When the reaction P-O + H2S → P-SH + H-O of one molecule with one P-O bond in Si₂₈B₆P₄O₇₅ glass (a borophosphosilicate with Si, B and P in the atomic proportions 14:3:2) (one typical site, d(P–O) = 1.56 Å, ∠P–O–Si = 134°, attacked P coordination 4 O, leaving O coordination 1 P + 1 Si) is calculated with r2SCAN+rVV10 (remark: the glass is a bond-switching model; the highest of 2 saddles; a higher saddle may lie on the way), the calculated gap of the cell at Γ (at the transition state) is 2.51 eV.
We ran PBE0-D3(BJ) on r2SCAN+rVV10 geometries on the reaction Al-O + HF → Al-F + H-O of one molecule with one Al-O bond in a-MgAl₂O₄ (at one typical 1.74 Å bond of the attacked AlO4 unit, leaving O shared by 2 Al and 1 Mg, its other bonds at 94° and 122° to this one) (remark: a learned potential made the glass; the molecule falls apart with no barrier; the attacked bond doesn't fully break) and found that its calculated gap of the cell at Γ (in the product) is 5.80 eV.
We ran PBE0-D3(BJ) on r2SCAN+rVV10 geometries on the reaction Al-O + HCl → Al-Cl + H-O of one molecule with one Al-O bond in a-LaAlO₃ (at one typical 1.79 Å bond of the attacked AlO4 unit, leaving O shared by 2 Al and 1 La, its other bonds at 93° and 126° to this one) (remark: a learned potential made the glass) and found that its calculated gap of the cell at Γ (before the molecule comes) is 6.00 eV.
When the reaction Zn-O + NH3 → Zn-NH2 + H-O of one molecule with one Zn-O bond in a-ZnSnO₃ (one site picked for a low TS, d(Zn–O) = 2.01 Å, CN(attacked Zn) = 4 O, CN(leaving O) = 2 Sn + 1 Zn, angles to the bond at O = 98°, 132°) is calculated with PBE0-D3(BJ) on r2SCAN+rVV10 geometries (remark: a learned potential made the glass; a higher saddle may lie on the way), the calculated gap of the cell at Γ (at the transition state) is 3.02 eV.